DFT results

Calculations on Y substituting for Mo in 3R-MoS2 [R3m] (1 in 12) with optB88-vdW (remark: doubtful: it includes the strain energy of another functional's geometry) yield a ΔE_sub of 0.2 eV.

Calculations on a Fe-for-Zn substitution (site 2 of 2) in ordered Mg0.2Cd0.4Zn0.4O [Cm, no. 8] (1 in every 6 substituted) with DFT (PBEsol) yield a ΔE_sub of 0.9 eV.

Calculations on a Cl-for-S substitution in ordered GeS0.25Se0.75 [P21, no. 4] (1 in every 4 substituted) with MACE-MPA-0 (machine-learned potential) (remark: doubtful: it includes the strain energy of another functional's geometry) yield a ΔE_sub of -0.1 eV.

Calculations on a Se-for-P substitution in ordered Mg0.5Zn0.5SiP2 [I-4, no. 82] (1 in every 16 substituted) with hybrid DFT (HSE06) yield a ΔE_sub of 0.9 eV.

Calculations on a Ge-for-Al substitution (site 2 of 2) in D022 niobium trialuminide (1 in every 27 substituted) with MS-B86bl (remark: doubtful: it includes the strain energy of another functional's geometry) yield a ΔE_sub of 0.5 eV.

Calculations on an Au-for-Zn substitution in ZnBF5 [C2/c, no. 15] (1 in every 4 substituted) with DFT (PBEsol) yield a ΔE_sub of 4.9 eV.

With DFT (PBEsol), we obtain for a La-for-Sc substitution in Sc4Ir7Ge6 [Im-3m, no. 229] (1 in every 8 substituted) a ΔE_sub of 0.8 eV.

With DFT (PBEsol), we obtain for a Cd-for-Al substitution in CoPt2Al [P4/mmm, no. 123] (1 in every 8 substituted) a ΔE_sub of 2.2 eV.

With DFT (r2SCAN), we obtain for a Zn-for-Ge substitution (9-fold site) in LaNi6Ge4 [P-6m2, no. 187] (1 in every 12 substituted) a ΔE_sub of 0.9 eV.

Calculations on a Ni-for-Co substitution in MnRhCoSi [F-43m, no. 216] (1 in every 8 substituted) with DFT (PBEsol) yield a ΔE_sub of 0.3 eV.

With hybrid DFT (HSE06), we obtain for a Cu-for-Co substitution (next to 4 B, 2 Co and 9 Fe) in Fe3Co4NiB4 [Amm2, no. 38] (1 in every 12 substituted) a ΔE_sub of 1.1 eV.

Calculations on an In-for-Al substitution in Hf3AlN [Cmcm, no. 63] (1 in every 6 substituted) with N12 (remark: doubtful: the cell isn't fully relaxed) yield a ΔE_sub of 0.5 eV.